DFT results

At the HSE06 level, boron replacing silicon at the interface between PtSi(001) and Si(001) (0.84 × 10¹⁴ atoms per square centimeter) (remark: another sort of site lies lower; an idealized interface; the same calculation in r2SCAN failed its lab check) shows a segregation energy from bulk Si of -0.83 eV, an impurity segregation energy (interface minus bulk PtSi) of -1.04 eV, a solute partitioning energy from silicon into PtSi of 0.21 eV and an n-SBH shift relative to the undoped interface of 0.04 eV.

According to HSE06, Zn in place of Al or Ga at the interface of AlAs on GaAs(001) (1.56×10¹⁴ per cm²) has an impurity segregation energy (interface minus bulk GaAs) of 0.04 eV, an impurity segregation energy (interface minus bulk AlAs) of -0.22 eV and an impurity transfer energy from bulk GaAs to bulk AlAs of 0.27 eV.

According to HSE06, Sb impurity on a mixed (Ge,Si) site at the interface between CoSi2(001) and Si0.5Ge0.5(001) (1.62 × 10¹⁴ atoms per square centimeter) (remark: a nearly equal site gives another shift; the contact is strongly strained; an idealized interface; the same calculation in r2SCAN failed its lab check) has an impurity segregation energy (interface minus bulk Si0.5Ge0.5) of -0.66 eV, an impurity segregation energy (interface minus bulk CoSi2) of -0.54 eV and an impurity transfer energy from bulk Si0.5Ge0.5 to bulk CoSi2 of -0.12 eV.

According to HSE06, fluorine interstitial at the NiSi2(001)/Si(001) interface (1.69 × 10¹⁴ atoms per square centimeter) (remark: another sort of site lies lower; an idealized interface; the same calculation in r2SCAN failed its lab check) has a segregation energy from bulk Si of -1.12 eV, an impurity segregation energy (interface minus bulk NiSi2) of -2.26 eV, a solute partitioning energy from silicon into NiSi2 of 1.14 eV and an n-SBH shift relative to the undoped interface of 0.22 eV.

According to r2SCAN, a substitutional Be impurity (Al or Ga site) at the AlN/GaN(0001) interface (2.85 × 10¹⁴ atoms per square centimeter) has an impurity segregation energy (interface minus bulk GaN) of -0.04 eV, an impurity segregation energy (interface minus bulk AlN) of -0.43 eV and an impurity transfer energy from bulk GaN to bulk AlN of 0.39 eV.

At the r2SCAN level, interstitial oxygen segregated at the TiSi(101)/Si(001) interface (0.84 × 10¹⁴ atoms per square centimeter) (remark: another sort of site lies lower; an idealized interface; this method failed its lab check) shows a segregation energy from bulk Si of -0.26 eV, an impurity segregation energy (interface minus bulk TiSi) of -1.13 eV and an n-SBH shift relative to the undoped interface of -0.04 eV.

According to r2SCAN, Se_Ge or Se_Si at the Si0.5Ge0.5/Ge(001) heterointerface (1.55 × 10¹⁴ atoms per square centimeter) (remark: the alloy is an ordered stand-in) has a segregation energy from bulk Ge of -0.19 eV, an impurity segregation energy (interface minus bulk Si0.5Ge0.5) of 0.04 eV and a solute partitioning energy from germanium into Si0.5Ge0.5 of -0.23 eV.

According to HSE06, PtSi(110)/Si0.5Ge0.5(111) interface with In substituted for Ge or Si (1.25 × 10¹⁴ atoms per square centimeter) (remark: an idealized interface; the same calculation in r2SCAN failed its lab check) has an impurity segregation energy (interface minus bulk Si0.5Ge0.5) of -1.25 eV, an impurity segregation energy (interface minus bulk PtSi) of -0.24 eV and an impurity transfer energy from bulk Si0.5Ge0.5 to bulk PtSi of -1.01 eV.

At the HSE06 level, substitutional P on the Si site at the Er3Si5(11-21)/Si(001) interface (1.69 × 10¹⁴ atoms per square centimeter) (remark: the reference site may not be converged; a lone dopant may differ; an idealized interface; the same calculation in r2SCAN failed its lab check) shows a segregation energy from bulk Si of -1.39 eV, an impurity segregation energy (interface minus bulk Er3Si5) of -0.57 eV and a solute partitioning energy from silicon into Er3Si5 of -0.83 eV.

At the r2SCAN level, fluorine interstitial at the TiN(001)/Si(001) interface (1.35 × 10¹⁴ atoms per square centimeter) (remark: the contact is strongly strained; an idealized interface; this method failed its lab check) shows a segregation energy from bulk Si of -2.57 eV, an impurity segregation energy (interface minus bulk TiN) of -5.52 eV and a solute partitioning energy from silicon into TiN of 2.95 eV.

At the r2SCAN level, Al in place of Si at the interface of TiSi(101) on Si(001) (0.84×10¹⁴ per cm²) (remark: an idealized interface; this method failed its lab check) shows a segregation energy from bulk Si of -1.23 eV, an impurity segregation energy (interface minus bulk TiSi) of -1.01 eV and an n-SBH shift relative to the undoped interface of 0.05 eV.

According to r2SCAN, Ti5Si3(0001)/Si0.5Ge0.5(111) interface with Ga substituted for Ge or Si (0.63 × 10¹⁴ atoms per square centimeter) (remark: another sort of site lies lower; the contact is strongly strained; an idealized interface; this method failed its lab check) has an impurity segregation energy (interface minus bulk Si0.5Ge0.5) of -0.67 eV and an impurity segregation energy (interface minus bulk Ti5Si3) of -0.91 eV.

At the r2SCAN level, C49-TiSi2(010)/Si0.5Ge0.5(001) contact with Zr replacing Ti at the interface (1.62 × 10¹⁴ atoms per square centimeter) (remark: an idealized interface; this method failed its lab check) shows a segregation energy from bulk C49-TiSi2 of -0.42 eV and an n-SBH shift relative to the undoped interface of -0.02 eV.

According to HSE06, substitutional C on Ge or Si sites at the Ge/Si(111) interface (1.95 × 10¹⁴ atoms per square centimeter) has a segregation energy from bulk Si of -0.07 eV, a segregation energy from bulk Ge of -0.23 eV and a partitioning energy (bulk Ge minus bulk Si) of 0.16 eV.

At the r2SCAN level, O impurity on the As site at the Au(001)/GaAs(001) interface (0.78 × 10¹⁴ atoms per square centimeter) (remark: an idealized interface; this method failed its lab check on Si and Ge) shows an impurity segregation energy (interface minus bulk GaAs) of -1.23 eV and an n-SBH shift relative to the undoped interface of -0.12 eV.

According to HSE06, O impurity on the P site at the Au(001)/InP(001) interface (1.43 × 10¹⁴ atoms per square centimeter) (remark: an idealized interface; the same calculation in r2SCAN failed its lab check on Si and Ge) has an impurity segregation energy (interface minus bulk InP) of -0.69 eV and an n-SBH shift relative to the undoped interface of -0.21 eV.

According to r2SCAN, H as an interstitial at the interface of Pd(001) on GaN(0001) (1.42×10¹⁴ per cm²) (remark: the reference site may not be converged; a lone dopant may differ; an idealized interface; this method failed its lab check on Si and Ge) has an impurity segregation energy (interface minus bulk GaN) of -2.50 eV, a segregation energy from bulk Pd of -0.13 eV and an energy of transfer from bulk GaN to bulk palladium of -2.37 eV.

According to r2SCAN, sulfur replacing germanium or silicon at the interface between the Ge layer and the Si0.25Ge0.75(001) substrate (0.79 × 10¹⁴ atoms per square centimeter) (remark: the alloy is an ordered stand-in) has an impurity segregation energy (interface minus bulk Si0.25Ge0.75) of -0.01 eV and a segregation energy from bulk Ge of -0.06 eV.

According to r2SCAN, the Cl interstitial at the interface between Ge and the Si(001) substrate (1.69 × 10¹⁴ atoms per square centimeter) (remark: another sort of site lies lower) has a segregation energy from bulk Si of -0.04 eV.

At the r2SCAN level, Mg-for-Ga substitution at the Pt/GaN interface, Pt(001) on GaN(0001) (1.42 × 10¹⁴ atoms per square centimeter) (remark: the reference site may not be converged; a lone dopant may differ; an idealized interface; this method failed its lab check on Si and Ge) shows an impurity segregation energy (interface minus bulk GaN) of -0.71 eV.

At the r2SCAN level, a substitutional Sn impurity (Ga or In site) at the In0.25Ga0.75As/GaAs(001) interface (1.56 × 10¹⁴ atoms per square centimeter) shows an impurity segregation energy (interface minus bulk GaAs) of -0.09 eV, an impurity segregation energy (interface minus bulk In0.25Ga0.75As) of 0.07 eV and an impurity transfer energy from bulk GaAs to bulk In0.25Ga0.75As of -0.15 eV.

At the r2SCAN level, the Si-on-Si0.75Ge0.25(001) heterojunction with In incorporated on an interfacial Ge or Si lattice site (0.83 × 10¹⁴ atoms per square centimeter) (remark: the alloy is an ordered stand-in) shows an impurity segregation energy (interface minus bulk Si0.75Ge0.25) of 0.02 eV and a segregation energy from bulk Si of -0.10 eV.

According to r2SCAN, Be in place of Ga at the interface of Pd(001) on GaAs(001) (0.78×10¹⁴ per cm²) (remark: a nearly equal site gives another shift; the reference site may not be converged; an idealized interface; this method failed its lab check on Si and Ge) has an impurity segregation energy (interface minus bulk GaAs) of -0.26 eV.

According to r2SCAN, substitutional In on the Si site at the Ti5Si3(0001)/Si(111) interface (0.65 × 10¹⁴ atoms per square centimeter) (remark: another sort of site lies lower; the contact is strongly strained; an idealized interface; this method failed its lab check) has a segregation energy from bulk Si of -1.51 eV and an impurity segregation energy (interface minus bulk Ti5Si3) of -1.73 eV.

According to HSE06, Pt_Ti at the TiSi(111)/Si(001) interface (1.12 × 10¹⁴ atoms per square centimeter) (remark: another sort of site lies lower; a nearly equal site gives another shift; an idealized interface; the same calculation in r2SCAN failed its lab check) has an impurity segregation energy (interface minus bulk TiSi) of -1.02 eV and an n-SBH shift relative to the undoped interface of -0.05 eV.

At the r2SCAN level, interstitial fluorine segregated at the TiSi(111)/Si(001) interface (1.12 × 10¹⁴ atoms per square centimeter) (remark: another sort of site lies lower; a nearly equal site gives another shift; an idealized interface; this method failed its lab check) shows a segregation energy from bulk Si of -1.95 eV, an impurity segregation energy (interface minus bulk TiSi) of -2.67 eV, a solute partitioning energy from silicon into TiSi of 0.72 eV and an n-SBH shift relative to the undoped interface of -0.06 eV.

According to r2SCAN, NiSi0.5Ge0.5(10-1)/Si0.5Ge0.5(111) interface with As substituted for Ge or Si (0.94 × 10¹⁴ atoms per square centimeter) (remark: an idealized interface; this method failed its lab check) has an impurity segregation energy (interface minus bulk Si0.5Ge0.5) of -1.10 eV, an impurity segregation energy (interface minus bulk NiSi0.5Ge0.5) of -0.69 eV and an n-SBH shift relative to the undoped interface of 0.01 eV.

According to HSE06, C49-TiSi2(010)/Si0.5Ge0.5(001) contact with Pt replacing Ti at the interface (1.62 × 10¹⁴ atoms per square centimeter) (remark: another sort of site lies lower; an idealized interface; the same calculation in r2SCAN failed its lab check) has a segregation energy from bulk C49-TiSi2 of -2.16 eV and an n-SBH shift relative to the undoped interface of 0.22 eV.

At the r2SCAN level, chlorine interstitial at the TiN(001)/Si(001) interface (1.35 × 10¹⁴ atoms per square centimeter) (remark: the contact is strongly strained; a lone dopant may differ; an idealized interface; this method failed its lab check) shows a segregation energy from bulk Si of -3.40 eV, an impurity segregation energy (interface minus bulk TiN) of -10.39 eV and a solute partitioning energy from silicon into TiN of 6.99 eV.

At the r2SCAN level, Au(001)/β-Ga2O3(100) contact with Pt substituted for Au at the interface (2.83 × 10¹⁴ atoms per square centimeter) (remark: an idealized interface; this method failed its lab check on Si and Ge) shows a segregation energy from bulk Au of 0.07 eV and an n-SBH shift relative to the undoped interface of 0.01 eV.

At the HSE06 level, Cl as an interstitial at the interface of NiSi0.5Ge0.5(10-1) on Si0.5Ge0.5(111) (1.88×10¹⁴ per cm²) (remark: an idealized interface; the same calculation in r2SCAN failed its lab check) shows an impurity segregation energy (interface minus bulk Si0.5Ge0.5) of -2.17 eV, an impurity segregation energy (interface minus bulk NiSi0.5Ge0.5) of -3.64 eV, an impurity transfer energy from bulk Si0.5Ge0.5 to bulk NiSi0.5Ge0.5 of 1.47 eV and an n-SBH shift relative to the undoped interface of 0.29 eV.

According to r2SCAN, interstitial hydrogen at the interface of Si0.5Ge0.5 grown on (111)-oriented silicon (1.95 × 10¹⁴ atoms per square centimeter) (remark: the alloy is an ordered stand-in) has a segregation energy from bulk Si of 0.01 eV, an impurity segregation energy (interface minus bulk Si0.5Ge0.5) of -0.02 eV and a solute partitioning energy from silicon into Si0.5Ge0.5 of 0.03 eV.